[r²SCAN+rVV10] (2×1) Si0.5Ge0.5(100) with one chlorine atom chemisorbed on each atom of the surface dimers, etch step (*Si)SiCl3 → *SiCl + SiCl2(g) (SiCl2 leaving; once the site has reacted with 2 HCl), at the Si initially bonded to Cl at 2.04, 2.04 and 2.04 Å and to Si at 2.38 Å, breaking its 2.04 Å and 2.38 Å bonds, 1.22 nm² cell (remark: includes the strain of a crowded layer; may include the relief of strain in an etched pit; one random arrangement of the alloy): newly formed Si–Cl bond distance in the product state = 2.08 Å